{"formula": "BeHgZn3S5", "sg": "R3m, rhombohedral", "xc": "GGA-PBEsol", "electron effective mass [m_e]": 0.18}
{"formula": "InGa3Sb2As2", "sg": "Amm2, orthorhombic", "xc": "HISS", "electron effective mass [m_e]": 0.05}
{"formula": "RbCs2As", "sg": "Fm-3m, cubic", "xc": "AM05", "remark": "doubtful: the gap is so narrow that the bands may be inverted", "electron effective mass [m_e]": 0.14}
{"formula": "Ca2AgGaTe4", "sg": "I-42m, tetragonal", "xc": "LDA", "electron effective mass [m_e]": 0.18}
{"formula": "gallium orthovanadate", "sg": "I-4, tetragonal", "xc": "GGA-PBEsol", "electron effective mass [m_e]": 2.35}
{"formula": "NaHfZrN3", "sg": "C2/m, monoclinic", "xc": "r2SCAN+D3(BJ)-ATM", "remark": "doubtful", "electron effective mass [m_e]": 0.72}
{"formula": "In3ScO6", "sg": "R-3", "xc": "mTASK", "electron effective mass [m_e]": 0.30}
{"formula": "YCuMo2O8", "sg": "P-1", "xc": "HSE", "electron effective mass [m_e]": 1.42}
{"formula": "Lu2PdZnO6", "sg": "R-3", "xc": "r2SCAN+rVV10", "electron effective mass [m_e]": 2.33}
{"formula": "MgCd4S2Se3", "sg": "Imm2, orthorhombic", "xc": "AM05", "electron effective mass [m_e]": 0.11}
{"formula": "CaSnN2", "sg": "P4/nmm, tetragonal", "xc": "WC", "electron effective mass [m_e]": 0.24}
{"formula": "Cu4Mg2SiGeS8", "sg": "Pm, monoclinic", "xc": "r2SCAN+rVV10", "electron effective mass [m_e]": 0.34}
{"formula": "Ga2Al5As5P2", "sg": "R3m, rhombohedral", "xc": "HSE", "remark": "doubtful", "electron effective mass [m_e]": 0.32}
{"formula": "LaTaN2O", "sg": "Ima2, orthorhombic", "xc": "GGA-PBEsol", "electron effective mass [m_e]": 0.38}
{"formula": "BaSeWO6", "sg": "P3, trigonal", "xc": "LDA", "electron effective mass [m_e]": 2.86}
{"formula": "Na2BeGeSe4", "sg": "I-4", "xc": "r²SCAN", "electron effective mass [m_e]": 1.63}
{"formula": "Sc2HfO5", "sg": "Cmcm, orthorhombic", "xc": "GGA-PBEsol", "remark": "doubtful", "electron effective mass [m_e]": 1.93}
{"formula": "BaSrSbI", "sg": "R3m", "xc": "r²SCAN", "electron effective mass [m_e]": 0.42}
{"formula": "Cs2MgPbTe4", "sg": "I-42m, tetragonal", "xc": "rMS-RPBEl", "electron effective mass [m_e]": 0.74}
{"formula": "Ca2BiBr", "sg": "R-3m, rhombohedral", "xc": "optB88-vdW", "electron effective mass [m_e]": 0.17}
{"formula": "LiAg2BiCl6", "sg": "R3, rhombohedral", "xc": "GGA-PBEsol", "electron effective mass [m_e]": 0.81}
{"formula": "HfZr3Cl8", "sg": "R3m, rhombohedral", "xc": "r2SCAN+D3(BJ)", "electron effective mass [m_e]": 0.73}
{"formula": "Ag2InGaBr4I4", "sg": "P1, triclinic", "xc": "r²SCAN", "electron effective mass [m_e]": 0.53}
{"formula": "MgCdHg2S4", "sg": "Pm, monoclinic", "xc": "r2SCAN+D3(BJ)-ATM", "electron effective mass [m_e]": 0.14}
{"formula": "Hg3ZnTe4", "sg": "Pm, monoclinic", "xc": "HISS", "electron effective mass [m_e]": 0.05}
{"formula": "Sr2HfSe4", "sg": "I4/mmm", "xc": "HSE", "remark": "doubtful", "electron effective mass [m_e]": 0.23}
{"formula": "LaAgSSe", "sg": "R-3m, rhombohedral", "xc": "r²SCAN", "electron effective mass [m_e]": 0.47}
{"formula": "Ag2GeS2Se", "sg": "Cmc2_1, orthorhombic", "xc": "r2SCAN+D3(BJ)-ATM", "electron effective mass [m_e]": 0.14}
{"formula": "Zn3HgS2Se2", "sg": "C2, monoclinic", "xc": "r2SCAN+D3(BJ)", "electron effective mass [m_e]": 0.13}
{"formula": "CdTiWO6", "sg": "P312, trigonal", "xc": "r²SCAN", "electron effective mass [m_e]": 1.40}
{"formula": "lutetium orthoniobate", "sg": "P4/nbm, tetragonal", "xc": "GGA-PBEsol", "remark": "doubtful", "electron effective mass [m_e]": 2.98}
{"formula": "NaBeP", "sg": "P4/nmm, tetragonal", "xc": "HSE", "remark": "doubtful", "electron effective mass [m_e]": 0.41}